Computed values

We ran OFR2 on Au6Mn5 intermetallic [Immm] (under 16 GPa) and found that its net moment is 0.4 μB/atom. We ran PBEsol on strontium manganese antimonide (SrMnSb2) [P4/nmm] ((001) biaxial strain, ε = +0.75%) and found that its net moment is 0.0 μB/atom. When nickel sodium copper oxide (NiNa2CuO4) [P2/m] is calculated with PBEsol (remark: doubtful: two programs disagree under PBEsol), the net moment is 0.3 μB/atom. We ran HSE06 on yttrium cobalt chromium oxide (Y2CoCrO6) [R-3] and found that its net moment is 0.3 μB/atom. We ran HSE06 on C6H18Cr2N12 [R-3] (-1.6% [1-100] uniaxial strain) and found that its net moment is 0.2 μB/atom. When Mn3PtPdNi7 intermetallic [Pmmm] is calculated with WC, the net moment is 1.2 μB/atom. We ran r2SCAN on Fe2Co9Pd [P3m1] (-2% uniaxial strain along [0001]) and found that its net moment is 1.8 μB/atom. We ran LDA on TiNi7 [P-6m2] and found that its net moment is 0.1 μB/atom.